First-principles data

r²SCAN+rVV10 predicts that the (101) surface of stibnite Sb2S3 (Pnma) has a surface formation energy of 0.3 J/m2.
Boltzmann equation in PET-MAD, on a structure that the potential relaxed and DFT didn't predicts that BiB3O6 (P2_1/c) (temperature: 300) has a wave-like tunneling fraction of κL at 300 K from the Boltzmann transport equation with a machine learning potential of 19.44 %, a four-phonon scattering fraction for heat-carrying phonons at 300 K (BTE, MLIP) of 5.1 %, a Λ at κ_cum/κL = 0.5 (MLP-based phonon BTE, 300 K) of 5.2 nm, a phonon thermal conductivity along a at 300 K from the BTE with MLIP force constants of 2.55 W m-1 K-1, a κL along b at 300 K (BTE, MLIP) of 1.49 W m-1 K-1 and a κL along c at 300 K (MLIP-BTE) of 2.16 W m-1 K-1.
DD-r²SCANH with spin-orbit coupling gives rutile-type ZnF2 an offset of the lowest direct gap above the band gap computed with DD-r²SCANH of 0.07 eV.
r2SCAN gives ilmenite NaSbO3 (R-3) an incompressibility of 85 GPa.
r2SCAN gives AlCo3Fe2 (P-3m1) a formation energy per atom of -0.3 eV per atom.
r2SCAN predicts that Hf7InCsO16 (P1) has an incompressibility of 121 GPa.
r2SCAN gives CdBe3Se4 (P-43m) a calculated band gap of 3.2 eV.
r²SCAN+U gives WUO6 (R-3) a high-frequency dielectric constant of 6.41, a minimum optical vibrational frequency of 97 cm-1, a highest zone-centre vibrational frequency including the LO shift of 956 cm-1, a maximum principal refractive index n_max of 2.56 and a maximum principal-axis Born charge Z* for W of 11.50 e.
phonons at Γ and the response to a field (r²SCAN+rVV10) predicts that Ba4PtP2 (I-42d) (temperature: 600, bands: hse06, carriers: electrons, doping: 19) has a static relative permittivity supplied to AMSET of 27.0 and an effective polar phonon energy of 21 meV.
r2SCAN predicts that CuNd2SbSe5 (Pnma) has a high-frequency dielectric constant of 14.00.
r2SCAN predicts that ScMgIr2 (Fm-3m) has an incompressibility of 169 GPa.
HSE06+D3 predicts that TiZnCu2Te4 (I-42m) has an atomic volume of 26 Å3/atom.